Calculated properties

| Crystal | Space group | Functional | Result |
|---|---|---|---|
| LuScTa2O8 | P2 | r2SCAN | Debye temperature from elastic wave velocities 427.7 K |
| CdZnPb2As4 | I-4 | r2SCAN | average DOS within approximately ±0.4 eV of the Fermi level 0.092 states/eV per atom |